First-principles data

1. Pd₂Pt₃Ba₈ (C2/m), neutral Pd-on-Pt antisite defect (Pd_Pt) (site 2 of 2), 26-atom cell: DFT-r2SCAN mean radial shift ⟨Δr⟩ of the defect's first neighbours (negative if inward) 0.034 Å, maximum change in position of a host atom 0.038 Å
2. Ni₃RhFe₄ (Pmma), neutral Rh-on-Ni antisite defect (Rh_Ni) (site 3 of 3), 32-atom cell: BEEF-vdW (remark: doubtful: the cells may differ in a second way, such as a distortion that only some of them made, so their differences needn't come from the stated change) density of states N(E) averaged over approximately EF ± 0.4 eV 0.882 states/eV per atom, spin polarisation of the electronic states near the Fermi level -46.04 %, total spin moment ms of the cell 54.95 μB